Simulation summary

compound, space group, system, functional, remark, result
the aqueous oxidation of the Ge-H bond of GeH(SiH3)2-H (a cluster model of SiGe) by ClO⁻, -, "3 further explicit waters, etchant at 1 mol/L, one-step oxidation", ωB97M-V/SMD//B3LYP-D4, "this method missed its lab check; B3LYP-D4 and ωB97M-V disagree, so the saddle may be misplaced; only the oxidant's O transfer was searched, and its Cl transfer may be much faster; ωB97M-V's barriers for Ge and SiGe are far above those from measured etch rates", "maximum Gibbs energy rise from the reactants or any minimum to a later transition state at 25 °C 129.5 kJ/mol; per-bond log10 TST rate (rate in s⁻¹) for 1 M etchant at T = 25 °C -9.9; log10 of the bimolecular Eyring rate constant per bond (L mol⁻¹ s⁻¹, 25 °C, dilute limit) -9.9"
alpha-quartz SiO2, "P3221, No. 154", "(Li(i) + Mg(Si)) complex, charge +1, spin 1, about C2 symmetry, nucleus: Si with 4 O at 1.59 to 1.68 Å, 1.68 Å from the atom with the most spin, mean of 2 alike", DD-PBE0 on HSE06 geometries, the ground state is unsure, spin-up minus spin-down electron count in the atom's Voronoi cell -0.010 electrons
rutile GeO2, -, "point defect Cd(Ge), charge 0, spin 1, about D2h symmetry, nucleus: Cd with 6 O at 2.04 to 2.06 Å, part of the defect and with the most spin", DD-PBE0 on HSE06 geometries, the isotropic part lacks core polarization, ¹¹¹Cd isotropic hyperfine coupling constant 427 MHz; ¹¹¹Cd dipolar hyperfine constant A_dip (A∥ = A_iso + 2A_dip) 10.6 MHz
one Cl2 molecule on free-standing monolayer h-BN with a 13-atom hole (the three rings about one B) whose 9 rim atoms each carry one H, -, -, r²SCAN+rVV10, r2SCAN+rVV10 missed its lab check on the few such cases measured, ΔE_ads in the physisorption well (negative when bound) -0.340 eV
Mo, "Im-3m, No. 229", "ordered substitutional alloy with Ru occupying 1/16 of the Mo sites, uncharged Mo15Ru ordered cell, symmetry Pm-3m, pulled along [100] under uniaxial stress", DFT (r2SCAN), -, true tensile stress at 1% strain 3.77 GPa; true tensile stress at 2.5% strain 9.07 GPa; true tensile stress at 5% strain 16.7 GPa; true tensile stress at 7.5% strain 22.6 GPa; true tensile stress at 10% strain 26.6 GPa; true tensile stress at 11.2% strain 27.6 GPa
bare Ru(10-10), -, "ordered monolayer of the phosphonic acid C8H19O3P (R-PO(OH)2 → RPO3H* + ½ H2, R = octyl), 3.49 molecules per nm², 2 per cell", rev-vdW-DF2, this kind of calculation missed its lab check; such changes were mostly too negative, work function change upon coating -1.26 eV
wurtzite AlN, "P63mc, No. 186", "point defect Y(Al), charge +1, spin 1/2, about Cs symmetry, nucleus: Y with 5 N at 2.14 to 2.84 Å, part of the defect, 2.21 Å from the atom with the most spin", DD-PBE0 on HSE06 geometries, -, spin-up minus spin-down electron count in the atom's Voronoi cell 0.053 electrons
a-InZnO (In:Zn = 5:1), -, "O atom (bonded to 4 In; 3.84 Å from the defect) at an O vacancy with one H 4.1 Å away (charge +1; as H on metal; the missing O was bonded to 4 In; the metals nearest to the vacant site are In at 2.2 Å, In at 2.3 Å, In at 2.5 Å, In at 2.7 Å and Zn at 2.9 Å)", LAK on r²SCAN geometries, such values missed their lab check; a learned potential made the glass, electric quadrupole coupling constant C_Q of the O-17 nucleus 2.10 MHz